DFT results

B3LYP-D4/C-PCM with no outer waters gives [Te(C₆H₆O₇)(OH)₂(H₂O)] in water (distorted octahedral, singlet, ligand bound by 1 alcohol O and 2 carboxyl O, protonated at carboxyl O ×2; ligand, in any protonation state: citrate) a highest vibrational wavenumber in the harmonic approximation of 3831 cm-1.
B3LYP-D4/C-PCM with no outer waters predicts that [Fe(C₃H₃O₄)(H₂O)₅]⁺(aq) (octahedral, quintet, ligand bound by 1 carboxyl O, protonated at carboxyl O; ligand, in any protonation state: malonate) has a highest vibrational wavenumber in the harmonic approximation of 3832 cm-1.
B3LYP-D4/C-PCM with no outer waters gives [Mo(SO₄)(H₂O)₅]⁺(aq) (octahedral, quartet, ligand bound by 1 sulfuryl O; ligand, in any protonation state: sulfate) a highest vibrational wavenumber in the harmonic approximation of 3792 cm-1.
B3LYP-D4/C-PCM with no outer waters gives the [TiO(C₆H₄NO₂)(OH)₃]²⁻ anion in water (distorted octahedral, singlet, ligand bound by 1 carboxyl O and 1 ring N; ligand, in any protonation state: picolinate) a highest vibrational wavenumber in the harmonic approximation of 3821 cm-1.